{"formula": "Mo5Si3-on-Mo5Si3(110) thermal ALD (Si-terminated starting surface, MoO2Cl2 pulse, then Si2Cl6 pulse, then H2 pulse)", "case": "doses: 10 Pa for 2 s then 100 Pa for 10 s then 100 Pa for 10 s, with 5 s purges", "xc": "a mean-field microkinetic model on RPBE//rev-vdW-DF2 (worse than guessing on published processes)", "remark": "this model missed its lab check; saturation is unsure, as dense layers rebuild the surface; no growth of Mo5Si3, with solid SiO2 favoured; that may be false, as this functional puts deposition too far uphill", "net Mo growth per cycle (100 °C) [atoms/nm²]": 0.00, "net Si growth per cycle (100 °C) [atoms/nm²]": 0.00, "net Mo growth per cycle (200 °C) [atoms/nm²]": 0.00, "net Si growth per cycle (200 °C) [atoms/nm²]": 0.00, "net Mo growth per cycle (300 °C) [atoms/nm²]": 0.00, "net Si growth per cycle (300 °C) [atoms/nm²]": 0.00}
{"formula": "thermal ALD of MoSi2 on Mo/Si-terminated tetragonal MoSi2(110) from MoBr4, then SiHCl3, then H2", "case": "doses: 10 Pa for 2 s then 100 Pa for 10 s then 100 Pa for 10 s, with 5 s purges", "xc": "a mean-field microkinetic model on optB88-vdW//rev-vdW-DF2 (worse than guessing on published processes)", "remark": "this model missed its lab check; growth from the precursor alone may be false; some by-products' volatility is assumed; no growth of MoSi2; that may be false, as this functional puts deposition too far uphill", "net Mo growth per cycle (100 °C) [atoms/nm²]": 0.031, "net Si growth per cycle (100 °C) [atoms/nm²]": 0.062}
{"formula": "thermal ALD of Mo on Mo(110) using MoOCl3 and Al(CH3)3", "case": "doses: 10 Pa for 2 s then 100 Pa for 10 s, with 5 s purges", "xc": "a mean-field microkinetic model on r²SCAN+rVV10//rev-vdW-DF2 (worse than guessing on published processes)", "remark": "this model missed its lab check; saturation is unsure, as dense layers rebuild the surface; no growth of Mo, with solid Al2O3 favoured; that may be false, as this functional puts deposition too far uphill; a gap in growth may be false, as a full layer can jam in the model", "net Mo growth per cycle (300 °C) [atoms/nm²]": 0.00}